Simulation summary

r2SCAN gives Zr3Pd5AuAl3 (Imm2) (remark: doubtful: the cell and its end members may not have kept one structure) an excess enthalpy over a mechanical mixture of Fm-3m ZrAu2Al and Fm-3m ZrPd2Al of -1.023 meV per atom.